Formula & System & Functional & Remark & net Rh growth per cycle at 100 °C [atoms/nm²] \\
\hline
Rh(Me-amd)(CO)$_2$/purge/HI/purge/H$_2$/purge sequence for thermal ALD of Rh on Rh(111) & doses: 10 Pa for 2 s then 100 Pa for 10 s then 100 Pa for 10 s, with 5 s purges, Me-amd: N,N'-dimethylacetamidinate & a mean-field microkinetic model on r2SCAN+rVV10//rev-vdW-DF2 (worse than guessing on published processes) & this model missed its lab check; the model has no sink for the precursor's carbon, so any that stays limits growth; the slab's lower magnetic state isn't used; no growth of Rh; that may be false, as this functional puts deposition too far uphill & 0.0075 \\